Calculated properties

Formula & Case & Functional & Remark & Result \\
\hline
O-vacancy–S complex near the interface of HfO$_2$ on SiO$_2$ on Si(001) & in amorphous SiO$_2$, 0.1 Å from interface 1, where the upper (001) face of Si meets SiO$_2$ & r2SCAN meta-GGA & one site in one model; a metastable level in HSE06; the defect moves or rebonds away from this site; includes a wider rearrangement of the stack; the same calculation in HSE06 missed its lab check & transition level above valence band of Si (+2/+1) 0.04 eV \\
an O vacancy near the interface of SiO2 on Si(110) & 3.4 Å into the amorphous SiO2 from interface 2, at a site bonded to 2 Si & r2SCAN meta-GGA & one site in one model; one charge is only metastable; the carrier is trapped on other atoms nearby; its rebonding leaves an atom further out short of a bond; the same calculation in HSE06 missed its lab check & transition level above valence band of Si (+1/0) -1.03 eV \\
N_Si + H near the Si$_4$O$_5$N$_2$/Si(001) interface & located in Si, interface 1 at a distance of 2.1 Å & HISS & one site in one model; one charge is only metastable; the passivant doesn't stay bonded at the defect; includes a wider rearrangement of the stack; the same calculation in HSE06 missed its lab check & transition level above valence band of Si (+1/0) -0.72 eV \\
vacant O site near the interface of the ZrO$_2$/SiO$_2$ stack on the (001) face of Si & d = 2.8 Å on the amorphous ZrO$_2$ side of interface 3 (second SiO$_2$/ZrO$_2$ interface), coordinated by 4 Zr & HSE06 hybrid DFT & one site in one model; the glass itself may hold the carrier; the defect moves or rebonds away from this site; a lower structure may be missing; this method missed its lab check & transition level above valence band of Si (+2/0) 0.77 eV; transition level below conduction band of Si (+2/0) 0.36 eV; transition level above valence band of amorphous ZrO2 (+2/0) 4.02 eV; transition level below conduction band of amorphous ZrO2 (+2/0) 1.04 eV; transition level above valence band of amorphous SiO2 (+2/0) 4.62 eV; transition level below conduction band of amorphous SiO2 (+2/0) 2.85 eV \\
Si vacancy defect near the (001) Si/Si$_2$N$_2$O interface & 7.8 Å into the Si from interface 1, at a site bonded to 4 Si & r2SCAN meta-GGA & one site in one model; a nearby site is lower; a lower state of another sort isn't counted; the same calculation in HSE06 missed its lab check & transition level above valence band of Si (0/-1) 0.51 eV \\
Hf substituting for Si near the interface between HfO$_2$ and Si(001) & 1.3 Å into the Si from interface 2, the lower (001) face of Si against HfO2, at a site bonded to 4 Si & HSE06 hybrid DFT & one site in one model; includes a wider rearrangement of the stack & transition level above valence band of Si (0/-2) 1.11 eV; transition level below conduction band of Si (0/-2) 0.02 eV; transition level above valence band of amorphous HfO2 (0/-2) 3.96 eV; transition level below conduction band of amorphous HfO2 (0/-2) 1.59 eV \\